{"formula": "matlockite-type strontium fluorochloride", "case": "O_F", "xc": "r²SCAN with HSE06 band edges", "number of unpaired spins in charge state +2": 1, "number of unpaired spins in charge state +1": 0.00, "number of unpaired spins in charge state 0": 1, "number of unpaired spins in charge state -1": 0.00}
{"formula": "In2GeSe", "sg": "#122", "case": "F_Se, in the growth that favours it most", "xc": "r²SCAN+rVV10 with HSE06 band edges", "remark": "further charges may be stable", "energy of formation for net charge +1 with the electron chemical potential at the VBM [eV]": 0.81, "energy of formation for net charge -1 with the electron chemical potential at the VBM [eV]": 1.80}
{"formula": "aluminum monosulfide (AlS)", "sg": "#12", "xc": "r²SCAN+rVV10", "atomic volume [Å^3/atom]": 22.9}
{"formula": "BiSnSbO6", "sg": "#163", "case": "F_O, in the growth that favours it most", "xc": "r²SCAN with HSE06 band edges", "energy of formation for net charge +1 with the electron chemical potential at the VBM [eV]": -1.29, "energy of formation for net charge -1 with the electron chemical potential at the VBM [eV]": 4.23}
{"formula": "Ba2Mg12Sn7", "sg": "#147", "case": "(0001) surface plane, BaMg6Sn3-terminated, with Sn beneath, from the bulk band edges", "xc": "DFT-r2SCAN", "ionization potential (IP) [eV]": 3.47}
{"formula": "Hf2AsSe6", "sg": "#12", "xc": "r²SCAN+rVV10", "energy of exfoliation [meV Å⁻²]": 17.3, "energy of exfoliation [meV per atom]": 69, "exfoliation energy for a more favorable stacking order [meV Å⁻²]": 19.1, "monolayer density of states at the Fermi level [per eV per atom]": 0.29, "monolayer work function [eV]": 6.03}
{"formula": "Ba3Sb2S7", "sg": "#15", "case": "N_S, site 8f at 0.05 0.25 0.18", "xc": "r²SCAN+rVV10 with HSE06 band edges", "number of unpaired spins in charge state +1": 0.00, "number of unpaired spins in charge state 0": 1, "number of unpaired spins in charge state -1": 0.00}
{"formula": "silver fluorosulfate (AgSO3F)", "sg": "#4", "case": "C_O", "xc": "DFT-HSE06", "(0/1+) donor level above the valence band [eV]": 0.65, "(0/1+) donor level below the conduction band [eV]": 3.74, "(1−/0) acceptor level above the valence band [eV]": 2.62, "(1−/0) acceptor level below the conduction band [eV]": 1.77, "(2−/1−) double acceptor level above the valence band [eV]": 3.84, "(2−/1−) double acceptor level below the conduction band [eV]": 0.56}
{"formula": "manganese phosphorus triselenide (MnPSe3)", "sg": "#148", "case": "(10-11) surface plane, Se-terminated, with Mn, Se, Se and P beneath", "xc": "r²SCAN+rVV10", "surface relaxation Δz of the outer Se atoms (relative to the slab center, outward positive) [Å]": 0.03}
{"formula": "InGeSe", "sg": "#166", "case": "Vac_Ge", "xc": "r²SCAN+rVV10 with HSE06 band edges", "(2−/1−) double acceptor level above the valence band [eV]": 0.47, "(2−/1−) double acceptor level below the conduction band [eV]": 0.28}
{"formula": "Sr8Cu3In4N5", "sg": "#71", "case": "(010) surface plane, Sr4InN2-terminated, with Cu3In2N beneath", "xc": "DFT-r2SCAN", "work function [eV]": 2.42}
{"formula": "CrTa2O6", "sg": "P21/c", "xc": "r²SCAN+U", "ΔEf [eV per atom]": -2.91}
{"formula": "Ba4SrF10", "sg": "#87", "case": "(312) surface plane, Ba4SrF10-terminated, with Ba4SrF10 beneath", "xc": "DFT-r2SCAN", "surface energy γ [J m-2]": 0.52}
{"formula": "germanium nitride (Ge3N4)", "sg": "#220", "case": "(110) surface plane, terminated by half a plane of Ge, with Ge and N beneath, from the bulk band edges", "xc": "DFT-HSE06", "electron affinity χ [eV]": 3.36}
{"formula": "Zr2Co2In", "sg": "#127", "case": "(110) surface plane, terminated by half a plane of In, with Zr beneath", "xc": "DFT-r2SCAN", "local magnetic moment of the topmost Co atoms [μ_B]": 1.64}
{"formula": "MgCdTe2", "sg": "P3m1", "xc": "r²SCAN+rVV10", "atomic volume [Å^3/atom]": 34.0}